Simulation summary

1. RbIn₃Cr₂O₈(OH)₆ (space group R3̄m, rhombohedral), holes: HSE06 + SOC Seebeck coefficient at 900 K and a carrier concentration of 1e+18 cm⁻³ 699 μV/K, Seebeck coefficient at 900 K and a carrier concentration of 1e+19 cm⁻³ 501 μV/K, Seebeck coefficient at 900 K and a carrier concentration of 1e+20 cm⁻³ 304 μV/K, Seebeck coefficient at 900 K and a carrier concentration of 1e+21 cm⁻³ 125 μV/K
2. Zn2FeCr3O8 (space group R-3m): r2SCAN+U square root of the c-axis mean-square displacement (MSD) of Zn at 298 K 0.071 Å, u_rms,⊥c(Zn, 298 K) 0.070 Å, square root of the c-axis mean-square displacement (MSD) of Fe at 298 K 0.058 Å, u_rms,⊥c(Fe, 298 K) 0.069 Å, square root of the c-axis mean-square displacement (MSD) of Cr at 298 K 0.058 Å, u_rms,⊥c(Cr, 298 K) 0.056 Å